A C atom (in C2H6ClSi; bonded to 3 H and Si; one of 2 alike) of reacted SiMe2Cl2 (split into C2H6ClSi (on O and Ru) and Cl (on Ru)) on Ru(0001) with one hcp-bound O atom per four top-layer Ru atoms (2×2 periodicity) (coverage 0.99 per nm²) was studied in r2SCAN ΔSCF on r2SCAN+rVV10 geometries (remark: not checked against measurements; other products may be lower), where its initial-state part of the C 1s shift (relative to C bonded to 3 H and Si in gaseous SiMe2Cl2, after adding the adsorbate-free surface's work function) equals 0.69 eV. A C atom (bonded to 3 H and N) of intact adsorbed MeNHNH2 on clean Cu(111) surface (coverage 1.14 per nm²) was studied in r2SCAN ΔSCF on r2SCAN+rVV10 geometries (remark: not checked against measurements), where its initial-state part of the C 1s shift (relative to C bonded to 3 H and N in gaseous MeNHNH2, after adding the adsorbate-free surface's work function) equals 2.06 eV. A C-on-O substitution paired with a C-on-O substitution in baddeleyite (ZrO2) (charge -2, on the O site with 4 Zr at 2.15 to 2.27 Å and the O site with 3 Zr at 2.05 to 2.16 Å, atom: C with 1 C at 1.52 Å and 4 Zr at 2.14 to 2.73 Å, part of the defect) was studied in r2SCAN ΔSCF (remark: such values missed their lab check), where its initial-state contribution to the C 1s core-level shift relative to interstitial C in charge state +4 equals -8.95 eV. Within r2SCAN ΔSCF on r2SCAN+rVV10 geometries, a C atom (bonded to 4 C) of intact adsorbed tBuCOOH on bare TiN(100) (coverage 0.86 per nm²) (remark: not checked against measurements; at best metastable, as a reacted form is lower) is found to have an initial-state part of the C 1s shift (relative to C bonded to 4 C in gaseous tBuCOOH, after adding the adsorbate-free surface's work function) of -0.47 eV. A C atom (bonded to 3 H and C) of intact adsorbed EtOH on clean CoSi2(111) surface with Si–Co–Si trilayer termination (coverage 0.91 per nm²) was studied in r2SCAN ΔSCF on r2SCAN+rVV10 geometries (remark: not checked against measurements), where its initial-state part of the C 1s shift (relative to C bonded to 3 H and C in gaseous EtOH, after adding the adsorbate-free surface's work function) equals 1.94 eV. Within r2SCAN ΔSCF on r2SCAN+rVV10 geometries, a C atom (bonded to 3 F and C) of intact adsorbed CF3COOH on dehydrated a-SiO2 (strained, exposed Si sites, 1.4 free OH nm⁻²) (coverage 0.69 per nm²) (remark: not checked against measurements; one small patch, and a learned potential made the glass; the surface is metastable, as it has a lower form; at best metastable, as a reacted form is lower) is found to have an initial-state C 1s CLS vs. C with 3 F and one C as nearest neighbors in CF3COOH vapor of 1.47 eV. A C atom (bonded to O and Mo; C-O 1.14 Å, C-Mo 2.07 Å; one of 3 alike) of intact adsorbed Mo(CO)6 on bare (100)-oriented silicon surface with asymmetric dimers in a primitive (2×2) pattern (coverage 0.85 per nm²) was studied in r2SCAN ΔSCF on r2SCAN+rVV10 geometries (remark: not checked against measurements; at best metastable, as a reacted form is lower), where its initial-state part of the C 1s shift (relative to C bonded to O and Mo in gaseous hexacarbonylmolybdenum) equals 0.13 eV. Within r2SCAN ΔSCF on r2SCAN+rVV10 geometries, a C atom (in C5HF6O2; bonded to 3 F and C; C-F 1.31 to 1.42 Å, C-C 1.57 Å) of reacted hexafluoroacetylacetone (enol) (split into C5HF6O2 (on Ga and O) and H (on O)) on bare β-Ga2O3 (010) surface (coverage 0.73 per nm²) (remark: not checked against measurements; the surface is metastable, as it has a lower form; other products may be lower) is found to have an initial-state part of the C 1s shift (relative to C bonded to 3 F and C in gaseous Hhfac, 1.34, 1.34, 1.34 and 1.52 Å from its heavy neighbours) of 0.34 eV.